Calculated properties

formula & symmetry & functional & remark & κ$_L$,max/κ$_L$,min at 600 K from the r²SCAN+U phonon BTE & κ$_{lat}$ along the lowest-conductivity axis (T = 600 K, BTE, r²SCAN+U) [W m⁻¹ K⁻¹] & average κ$_{lat}$ (r2SCAN+U, 600 K) [W m⁻¹ K⁻¹] \\
\hline
Ruddlesden-Popper Sr$_3$Fe$_2$O$_6$ & I4/mmm, tetragonal & Boltzmann equation in r2SCAN+U & without scattering by spins & 1.30 & 2.24 & 2.69 \\